{"compound": "GaN(10-10):OH,H (one OH per top Ga, one H per top N) with 4.1 OH nm⁻² → Br", "system": "in-plane supercell area: 0.99 nm2", "method": "r²SCAN+rVV10", "remark": "from a provisional projection", "mean Br-Ga ICOHP (added Br bonded to 1 Ga) [eV]": -6.40, "mean Br-Ga bond order ICOBI (added Br bonded to 1 Ga)": 0.89}